| formula | space group | method | result | experiment |
|---|---|---|---|---|
| NiFe(PO4)2 | #11 | r²SCAN+U shifted to the HSE06 gap | refractive index at 589 nm nearly normal to the ab plane 1.84; index of refraction along b at a wavelength of 589 nm 1.23; refractive index for 589 nm light polarised at an angle of 9° to the a-axis 2.37 | - |
| C10H14N3O8P | #2 | r²SCAN+rVV10 shifted to the HSE06 gap | refractive index for 589 nm light polarised at an angle of 19° to the a-axis 1.57; n (λ = 589 nm, E at 48° to c) 2.06; refractive index for 589 nm light polarised at an angle of 37° to the b-axis 2.19 | - |
| C10H10F2N2O4 | P21 | r²SCAN+rVV10 shifted to the HSE06 gap | n (λ = 589 nm, E at 43° to c) 1.52; index of refraction along b at a wavelength of 589 nm 1.70; refractive index for 589 nm light polarised at an angle of 36° to the a-axis 1.82 | - |
| SiBr3 | #12 | r²SCAN+rVV10 shifted to the HSE06 gap | index of refraction at 589 nm for light polarized perpendicular to the ab-plane 1.80; refractive index along the a axis at 589 nm 1.92; index of refraction along b at a wavelength of 589 nm 1.92 | - |
| BSe | #160 | r²SCAN+rVV10 shifted to the HSE06 gap | ordinary-ray index of refraction at a wavelength of 589 nm 2.79; index of refraction along c at a wavelength of 589 nm 2.34 | - |
| K2CdZn2O4 | C2/m | r²SCAN shifted to the HSE06 gap | index of refraction at 589 nm for light polarized perpendicular to the ab-plane 1.88; refractive index along the a axis at 589 nm 1.95; index of refraction along b at a wavelength of 589 nm 1.97 | - |
| Cs2InAlSe4 | C2 | r²SCAN+rVV10 shifted to the HSE06 gap | index of refraction at 589 nm approximately perpendicular to the bc-plane 2.13; index of refraction along b at a wavelength of 589 nm 2.14; n (λ = 589 nm, E at 3° to c) 2.26 | - |
| KZn4(BO3)3 | P2/c | r²SCAN shifted to the HSE06 gap | n (λ = 589 nm, E at 40° to c) 1.60; index of refraction along b at a wavelength of 589 nm 1.66; refractive index for 589 nm light polarised at an angle of 43° to the a-axis 1.67 | - |
| SrCu2SiSe4 | #23 | r²SCAN shifted to the HSE06 gap | refractive index along the a axis at 589 nm 2.89; index of refraction along b at a wavelength of 589 nm 2.78; index of refraction along c at a wavelength of 589 nm 2.69 | - |
| ordered K0.5Na0.5GaH4 | #166 | r²SCAN shifted to the HSE06 gap | ordinary-ray index of refraction at a wavelength of 589 nm 1.73; index of refraction along c at a wavelength of 589 nm 1.71 | - |
| MnP4O11 | #2 | r²SCAN+U shifted to the HSE06 gap | refractive index for 589 nm light polarised at an angle of 43° to the b-axis 1.59; n (λ = 589 nm, E at 15° to c) 1.59; refractive index for 589 nm light polarised at an angle of 57° to the a-axis 1.61 | - |
| NaB13C2 | #74 | r²SCAN shifted to the HSE06 gap | refractive index along the a axis at 589 nm 2.59; index of refraction along b at a wavelength of 589 nm 2.77; index of refraction along c at a wavelength of 589 nm 2.62 | - |
| Na2UW2O10 | P-1 | r²SCAN shifted to the HSE06 gap | refractive index for 589 nm light polarised at an angle of 42° to the a-axis 1.96; refractive index for 589 nm light polarised at an angle of 28° to the b-axis 2.06; n (λ = 589 nm, E at 42° to c) 2.07 | - |
| K2HgAuCl6 | C2/m | r²SCAN+rVV10 shifted to the HSE06 gap | index of refraction along b at a wavelength of 589 nm 1.23; refractive index for 589 nm light polarised at an angle of 58° to the a-axis 1.85; n (λ = 589 nm, E at 32° to c) 1.99 | - |
| defect chalcopyrite HgGa2S4 | #82 | r²SCAN shifted to the HSE06 gap | ordinary-ray index of refraction at a wavelength of 589 nm 2.61; index of refraction along c at a wavelength of 589 nm 2.56 | refractive index = 2.6592 (at 549.5 nm, in the basal plane, 298 K), refractive index = 2.5 (at 1064 nm, along c, 298 K) |
| Cu3(OH)2F4 | #14 | r²SCAN shifted to the HSE06 gap | index of refraction along b at a wavelength of 589 nm 1.64; index of refraction at 589 nm approximately perpendicular to the bc-plane 1.68; n (λ = 589 nm, E at 4° to c) 1.71 | - |